DFT results

Crystal	Space group	System	Functional	Remark	Result	measured
Gd2CrO6	I-42m	on the lattice of Gd2MoO6	DFT-r2SCAN	-	net spin moment 1.56 μB per atom	-
Mo4Rh8Co3Ir	Cm, no. 8	-	DFT-r2SCAN	-	DOS within ~0.4 eV of EF 0.657 states/eV per atom; near-EF spin polarization 4.99 %; highest spin magnetic moment among all atomic sites 1.704 μB	-
InSnO3	P-31m, no. 162	-	r2SCAN+rVV10	-	V/N 17.0 Å³/atom	-
Ta5Ag	C2/m, no. 12	-	EAM (force field)	doubtful: it relaxed to a cell whose proportions differ from the given one's by over 8%	bulk modulus B 164 GPa	-
BaCaGeS4	P2_1/m, no. 11	-	DFT-r2SCAN	-	lattice parameter along the a axis 6.653 Å; lattice constant b 6.756 Å; cell length c 8.394 Å; crystallographic density Dx 3.495 g/cm³; mean distance to the closest neighbouring atom 2.418 Å; lattice angle β of the conventional cell 107.7 °	-
Ba2CuNi3P8	P-4m2	-1.2% uniaxial strain along [110]	PET-MAD-S 1.6 (machine-learned potential)	-	energy difference ΔE with respect to the unstrained lattice 1.016 meV atom⁻¹; stress along the uniaxial loading direction (positive for tension) -1.516 GPa	-
TiPd2Co	P4/mmm, no. 123	with the lattice vectors of HfPd2Co	DFT-PBEsol	-	element-resolved orbital moment for the most magnetic element 0.064 μB	-
CoPtRu2Si5	P3m1	-	PET-OMat-S (machine-learned potential)	-	heat of formation -0.32 eV/atom	-
FeAg3F7	Cmmm, no. 65	shear strain of +5.4% between the [100] and [001] directions	LAK	-	computed band gap 0.00 eV	-
BaHgZn2	R3m, no. 160	-	OFR2	-	DOS within ~0.2 eV of EF 0.744 states/eV per atom; avg. Fermi velocity vF 4.331 10⁵ m/s	-
ordered MgTe0.2Se0.8	Immm, no. 71	-1% (100) biaxial strain	GW (G0W0@r2SCAN)	-	computed band gap 2.17 eV	-
thallium gallium telluride (TlGaTe2)	I4/mcm, no. 140	-	DFT-r2SCAN	-	G_VRH 14.37 GPa; Young's modulus (Voigt–Reuss–Hill average) 36.23 GPa; single-crystal elastic constant C11 37.33 GPa; single-crystal elastic constant C12 17.59 GPa; single-crystal elastic constant C13 13.82 GPa	-
CePd2Al3In5	Cm, no. 8	-1.5% (100) biaxial strain	DFT-r2SCAN	-	net spin moment 0.10 μB per atom	-
Lu4Pd5In	P4/mmm, no. 123	with the lattice vectors of Sc4Pd5In	DFT-PBEsol	-	single-crystal elastic constant C33 237.9 GPa; single-crystal elastic constant C44 66.16 GPa; Poisson's ratio (Voigt–Reuss–Hill average) 0.350; polycrystalline longitudinal elastic wave velocity vl 4.397 km s⁻¹; polycrystalline shear wave velocity 2.110 km s⁻¹; θD^el 272.6 K	-
Ba4RhAg3	R-3m, no. 166	-	PET-MAD-S 1.6 (machine-learned potential)	-	V/N 31.4 Å³/atom	-
carbon disulphide (CS2)	P6_3/mmc, no. 194	pressurized to 1.5 GPa	r2SCAN+D3(BJ)	-	crystallographic density Dx 3.177 g/cm³; mean distance to the closest neighbouring atom 2.128 Å; smallest separation between any carbon atom and another atom 2.128 Å	CS2 (phase not stated) at ambient pressure: density 1.5539 g/cm³ (157.5 K)
Mg3TeSe2	Immm	+1% biaxial strain in the (010) plane	WC	-	effective mass of electrons 0.26 m_e	-
Ca3In2O6	I4/mmm, no. 139	pressurized to 6 GPa	HSE06+BSE	-	reflectance at 589 nm 12.26 %; index of refraction at 589 nm 2.077	-
thallium cobalt trichloride (TlCoCl3)	P6_3/mmc, no. 194	magnetic configuration: parallel	DFT-PBEsol	-	computed band gap 0.00 eV	-
In2Si2S5O	Cm, no. 8	-	SevenNet-l3i5 (machine-learned potential)	-	bulk modulus B 49 GPa	-
IrPb2	Fm-3m, no. 225	-	DFT-r2SCAN	-	DOS within ~0.2 eV of EF 0.385 states/eV per atom; avg. Fermi velocity vF 8.152 10⁵ m/s; G_VRH 27.41 GPa; Young's modulus (Voigt–Reuss–Hill average) 75.15 GPa; single-crystal elastic constant C11 148.7 GPa; single-crystal elastic constant C12 70.88 GPa	-
Zn8S5Se2Te	P3m1, no. 156	-0.75% (0001) biaxial strain	PET-OMAD-S (machine-learned potential)	-	V/N 20.8 Å³/atom	-
Ba2ScAl3O8	P3, no. 143	-	DFT-PBEsol	-	V/N 15.6 Å³/atom	-
RbMgCrI6	P312, no. 149	-	DFT-HSE06	-	heat of formation -1.13 eV/atom	-
KNa2YCl6	R3, no. 146	-3% (0001) biaxial strain	mBJ	-	computed band gap 6.44 eV	-
Cd2PtO4	Cmmm, no. 65	-	DFT-PBEsol	doubtful: the gap is so narrow that the bands may be inverted	effective mass of electrons 0.26 m_e	-
PtMn	P4/mmm, no. 123	+0.75% uniaxial deformation along [100]	SevenNet-l3i5 (machine-learned potential)	-	energy difference ΔE with respect to the unstrained lattice 0.166 meV atom⁻¹; stress along the uniaxial loading direction (positive for tension) 0.423 GPa	-
Cr2GaN	R3m, no. 160	spin-restricted	vdW-DF-C09	doubtful: it includes the strain energy of another functional's geometry	total energy with respect to the ferromagnetically initialized calculation 1.35 meV per Cr atom	-
HfZr2Ag	P4/mmm, no. 123	+1% (110) biaxial strain	DFT-r2SCAN	-	DOS within ~0.2 eV of EF 0.792 states/eV per atom; avg. Fermi velocity vF 2.785 10⁵ m/s; energy difference ΔE with respect to the unstrained lattice 1.620 meV atom⁻¹; half-trace of the in-plane stress tensor (compression negative) 1.245 GPa	-
C8H32B6CrO2	P21/c	at 1.5 GPa	r2SCAN+rVV10	not the ground state; doubtful: the cells may be in different spin or electronic states, so their differences needn't come from the stated change	net spin moment 0.08 μB per atom	-
C11H15CuCl2N2O2	P1, no. 1	pressurized to 2 GPa	mTASK	doubtful	hole conductivity effective mass (directional harmonic mean) 3.574 m_e	-
Lu2MoO6	I-42m, no. 121	-	DFT-HSE06	-	computed band gap 5.05 eV	-